Simulation summary

Within rev-vdW-DF2//r2SCAN+rVV10, the reaction AlI2* + F* → Al vacancy + AlFI2(g) at a top Al atom (originally bonded to 6 F) on α-AlF3(01-12) at its sixfold site (1.92 nm² cell) (remark: not checked against measurements; a state may be metastable) is found to have a ΔE_des of the etch product of 3.90 eV.
The reaction Zr(acnac)* + 3 F* → ZrF3(acnac)(g) (acnac = 4-iminopent-2-en-2-olate) at the added Zr atom (originally bonded to 6 F) on β-ZrF4(100) + 1 ZrF4 unit (1.54 nm² cell) was studied in HSE06-D3(BJ)//r2SCAN+rVV10 (remark: not checked against measurements), where its ΔE_des of the etch product equals 2.28 eV.
Within ωB97M-V//r2SCAN+rVV10, the reaction Hf(OCH3)3* + F* → HfF(OCH3)3(g) at the added Hf atom (originally bonded to 6 F) on HfF4(100) surface with one added formula unit of HfF4 (1.52 nm² cell) (remark: not checked against measurements) is found to have a ΔE_des of the etch product of 3.19 eV.